Simulation summary

crystal; space group; case; experimental value; functional; remark; result
RhLaAsF; P4/nmm, tetragonal; -; -; r2SCAN+SOC; -; atomic volume 17.8 Å^3/atom
In2ZrI6; R-3; sheet, 4 layers; -; r2SCAN+rVV10; -; CBM depth below vacuum 4.20 eV
ZnSc6Sb2; P-62m, hexagonal; neutral Sb monovacancy (VSb), 27-atom simulation cell; -; HSE06 hybrid DFT; -; D(E) averaged from about 0.4 eV below to about 0.4 eV above EF 0.817 states/eV per atom
Pb3S2Se; P21/m, monoclinic; -; -; LAK; -; computed Eg 1.07 eV
Al4Ni5Sc; P4/mmm, tetragonal; (110) surface, 4.1 Å slab; -; SG4; doubtful: it includes the strain energy of another functional's geometry; γ_surf 1.76 J m⁻²
IrNb8; Fmmm, orthorhombic; -; -; HSE12s; -; D(E) averaged from about 0.4 eV below to about 0.4 eV above EF 0.764 states/eV per atom
ordered NbW0.5Mo0.5; F-43m, cubic; (110) surface, 6.8 Å slab; -; r2SCAN meta-GGA; -; γ_surf 2.84 J m⁻²
ordered In0.5Al0.5P; Cm, monoclinic; substitutional Ge on the P site (GeP) (site 1 of 6), 1 out of 18; In0.5Al0.5P (alloy, F-43m): smallest direct gap 2.61 eV (film, 6e+17 carriers per cm³, p-type cladding layer in laser structure, photoreflectance); HSE06 hybrid DFT; -; "computed maximum bandgap in the neighbourhood of the Fermi energy 1.502 eV; computed occupied-unoccupied gap 0.000 eV"
PbB4O7; Pmn21, orthorhombic; substitutional In on the Pb site (InPb), 1 out of 4; -; r2SCAN meta-GGA; -; "total magnetization of the cell 1 Bohr magnetons; largest atomic spin magnetic moment 0.284 Bohr magnetons"
CuAgF6; R-3, rhombohedral; -; -; r2SCAN+rVV10; doubtful: it includes the strain energy of another functional's geometry; formation energy per atom -1.44 eV per atom
Al3CuTi2; P63/mmc, hexagonal; -; -; EAM (force field); "doubtful: it relaxed to a cell whose proportions differ from the given one's by over 8%; without LO-TO splitting"; highest Γ-point phonon frequency 423 cm-1
AuAg6In2; C2/m; neutral In vacancy, 36-atom cell; -; DFT-LDA; -; D(E) averaged from about 0.4 eV below to about 0.4 eV above EF 0.289 states/eV per atom
SrH4O2Cl2; C2/c; Br substituting for Cl, 1 in 8; -; PET-OMat-S+D3(BJ) (machine-learned potential); -; energy of substitution 0.57 eV
SnCoU; P-62m, hexagonal; -; -; PBEsol+SOC; -; "D(E) averaged from about 0.2 eV below to about 0.2 eV above EF 1.708 states/eV per atom; largest atomic spin magnetic moment 1.652 Bohr magnetons; maximum absolute site-resolved orbital moment m_orb 1.944 Bohr magnetons"
IrRuZrSc; F-43m, cubic; substitutional W on the Sc site (WSc), 1 out of 8; -; HSE06 hybrid DFT; -; D(E) averaged from about 0.4 eV below to about 0.4 eV above EF 0.292 states/eV per atom
Cu3AsS4; I-42m, tetragonal; substitutional Ni on the As site (NiAs), 1 out of 5; -; r2SCAN meta-GGA; -; energy of substitution -0.31 eV